Calculated properties

Hf-Pd-Au compound Hf₂Pd₃Au₄ (space group C2/m, monoclinic), +1.6% axial strain in the [010] direction / r²SCAN / longest distance from Pd to its first shell of neighbours: 2.973 Å / mean transverse strain: -0.648 %
Mn-Co-Pt-Pd compound Mn₂CoPt₂Pd₃ (space group Amm2, orthorhombic) / GGA-PBEsol / longest distance from Pd to its first shell of neighbours: 2.761 Å